DFT results

rutile-type TaO₂ by DFT (r2SCAN) -> lowest zone-center optical phonon frequency (negative if imaginary) 92.27 cm-1
rock-salt ScSe (Fm-3m) by DFT (r2SCAN) -> electronic DOS in a window of about ±0.2 eV centered on the Fermi energy 0.604 states/eV per atom, average band velocity magnitude at EF 6.646 10⁵ m/s
HfSn2SiO8 (I-4m2) by hybrid DFT (HSE06) -> calculated minimum direct band gap 4.208 eV
VSe₂ (R3m) by DFT-LDA -> electronic DOS in a window of about ±0.2 eV centered on the Fermi energy 0.935 states/eV per atom, average band velocity magnitude at EF 2.185 10⁵ m/s, electron spin polarization in an energy window around EF -7.64 %, maximum spin magnetic moment on a single atom 0.244 μB
Ga₃AlN₂Sb₂ (R3m) by r2SCAN+rVV10 -> formation energy 0.07 eV atom⁻¹
LaYTl₂Te₃S (Pm) by DFT (r2SCAN) -> calculated electronic band gap 1.42 eV
RuCo8 (I4/mmm) by DFT (PBEsol) -> shear modulus (VRH average) 117.7 GPa, polycrystalline Young's modulus (Hill) 299.7 GPa, elastic tensor component C11 406.1 GPa, elastic tensor component C12 69.49 GPa, elastic tensor component C13 177.3 GPa, elastic tensor component C33 322.6 GPa
Ga₂PN (P4/mmm) by rev-vdW-DF2 -> atomic volume 13.6 A^3/atom